DFT results

monoclinic BiCsO$_{2}$ [#15]; r²SCAN; m$_{h}$* (16° from c): 1.3 m_e; hole effective mass along b: 5.5 m_e; hole effective mass m$_{h}$* at 16° from the (100) normal: 12 m_e
ilmenite-type zinc metasilicate; r²SCAN; hole eff. mass (ab plane): 5.0 m_e; hole eff. mass (c direction): 2.0 m_e